| Compound | Theory | Remark | Result |
|---|---|---|---|
| amorphous Zn52Si30W18 oxide | r²SCAN+rVV10 | a learned potential made the glass | density (d) 4.760 g cm⁻³; modulus of elasticity in tension 63.015 GPa; mean cation coordination number 4.320; mean nearest-neighbour bond distance 1.850 Å; per-atom formation energy -2.221 eV atom⁻¹ |
| a-Fe-B-Si (12 at.% B and 8 at.% Si, balance Fe) | DFT-r2SCAN | a learned potential made the glass | density (d) 7.202 g cm⁻³; mean coordination 12.345; mean nearest-neighbour bond distance 2.513 Å; per-atom formation energy 0.001 eV atom⁻¹ |
| non-crystalline Te-Sb-Se (23 at.% Sb and 10 at.% Se, balance Te) | r²SCAN+rVV10 | a learned potential made the glass | mass per unit volume 5.79 g cm⁻³ |
| a-Co-B-Y (26 at.% B and 15 at.% Y, balance Co) | DFT-r2SCAN | a learned potential made the glass | mass per unit volume 7.03 g cm⁻³ |
| non-crystalline aluminum yttrium hafnium oxide (Al0.43Y0.38Hf0.19O1.595) | r²SCAN+rVV10 | a learned potential made the glass | density (d) 5.320 g cm⁻³; modulus of elasticity in tension 125.582 GPa; mean cation coordination number 5.547; mean nearest-neighbour bond distance 2.084 Å; per-atom formation energy -3.582 eV atom⁻¹ |
| non-crystalline hafnium lead silicon oxide (Hf0.65Pb0.25Si0.1O1.75) | r²SCAN+rVV10 | a learned potential made the glass | mass per unit volume 8.46 g cm⁻³ |
| non-crystalline tantalum titanium lanthanum niobium oxide (Ta0.5Ti0.24La0.15Nb0.11O2.23) | r²SCAN+rVV10 | a learned potential made the glass | mass per unit volume 6.37 g cm⁻³ |
| amorphous Ti58Ni42 | DFT-r2SCAN | a learned potential made the glass | density (d) 6.160 g cm⁻³; mean coordination 12.457; mean nearest-neighbour bond distance 2.727 Å; per-atom formation energy -0.247 eV atom⁻¹ |
| non-crystalline hafnium silicon tantalum oxide (Hf0.57Si0.35Ta0.08O2.04) | r²SCAN+rVV10 | a learned potential made the glass | density (d) 6.690 g cm⁻³; modulus of elasticity in tension 106.107 GPa; mean cation coordination number 5.365; mean nearest-neighbour bond distance 1.965 Å; per-atom formation energy -3.364 eV atom⁻¹ |
| amorphous Ge17Se74Te9 | r²SCAN+rVV10 | a learned potential made the glass | mass per unit volume 4.37 g cm⁻³ |
| a-Ni-Zr-Si (25 at.% Zr and 13 at.% Si, balance Ni) | DFT-r2SCAN | a learned potential made the glass | mass per unit volume 7.71 g cm⁻³ |
| non-crystalline Te-Se-Ge-Sb (28 at.% Se, 20 at.% Ge and 15 at.% Sb, balance Te) | r²SCAN+rVV10 | a learned potential made the glass | mass per unit volume 5.18 g cm⁻³ |